When rhombohedral In2NSb in R3m, #160 is calculated with r2SCAN meta-GGA, the D(E) averaged from about 0.2 eV below to about 0.2 eV above EF is 0.277 states/eV per atom and the mean Fermi velocity ⟨vF⟩ is 5.129 10⁵ m/s.

We ran DFT (PBEsol) on tetragonal LiRbSe in P4/nmm, #129 (ε_[100] = -1.2%, uniaxial) (remark: without LO-TO splitting) and found that its highest-frequency Γ mode without LO–TO splitting is 359 cm-1.

We ran DFT-LDA on tetragonal Ga5CoHf in P4/mmm, #123 and found that its D(E) averaged from about 0.2 eV below to about 0.2 eV above EF is 0.347 states/eV per atom.

We ran MACE-MPA-0 (machine-learned potential) on hexagonal AlCr2TiC2 in P6_3/mmc, #194 (ε_[0001] = +1%, uniaxial) and found that its E_strained − E_unstrained is 0.787 meV per atom and its uniaxial stress (+ tensile, − compressive) is 2.375 GPa.

When cubic Pt4NdBa in F-43m, #216 is calculated with r2SCAN meta-GGA, the formation energy from the elements is -0.97 eV atom⁻¹.

We ran DFT (PBEsol) on CrB-type NbB (biaxially strained by +3% in the (010) plane, cell otherwise fixed) and found that its D(E) averaged from about 0.2 eV below to about 0.2 eV above EF is 0.242 states/eV per atom, its mean Fermi velocity ⟨vF⟩ is 5.510 10⁵ m/s, its E_strained − E_unstrained is 40.71 meV per atom and its mean biaxial stress (tension positive) is 18.34 GPa.

We ran DFT-LDA on Ca2Cu3AlGe4 in P-4m2 and found that its D(E) averaged from about 0.2 eV below to about 0.2 eV above EF is 0.270 states/eV per atom.

We ran r2SCAN meta-GGA on orthorhombic NiCo3Mn4 in Amm2, #38 (remark: doubtful: a missing or small moment may come from starting with too little spin, or none) and found that its lowest q = 0 optical phonon frequency ν_opt (minus sign if imaginary) is 72.48 cm-1.

When rhombohedral Pt5Ba6O15 in R32, #155 is calculated with r2SCAN meta-GGA, the density ρ is 8.314 g/cm³, the average distance from each atom to its closest neighbor is 2.168 Å, the a-axis length is 9.905 Å, the c is 14.38 Å and the ⟨dNN⟩ (Pt site, 6-fold coordination) is 2.096 Å.

We ran r2SCAN meta-GGA on orthorhombic InAuAgBa2 in Pmmn, #59 and found that its D(E) averaged from about 0.4 eV below to about 0.4 eV above EF is 0.581 states/eV per atom and its relative energy vs. Pmmm ordering is -3.975 meV per atom.

When rhombohedral Ni2Se3 in R-3m, #166 is calculated with TM, the D(E) averaged from about 0.2 eV below to about 0.2 eV above EF is 0.632 states/eV per atom.

When rhombohedral GaRuCl6 in R-3, #148 is calculated with PBEsol+DMFT, the largest long-lived d-shell local moment in the paramagnetic state is 0.899 μ_B and the maximum instantaneous local moment of a d shell is 1.464 μ_B.

We ran DFT-LDA on AmP in Fm-3m and found that its magnetic moment per atom is 2.99 Bohr magnetons per atom.

When monoclinic Ag4SiCSe6 in Pm, #6 is calculated with DFT (PBEsol), the formation energy from the elements is 0.13 eV atom⁻¹.

When tetragonal ZnSnPbTe3 in I4mm, #107 is calculated with DFT (PBEsol), the volume is 29.4 Å3/atom.

When cubic Ir4CrV3Ta8 in Pm-3m, #221 is calculated with OFR2, the D(E) averaged from about 0.4 eV below to about 0.4 eV above EF is 0.643 states/eV per atom.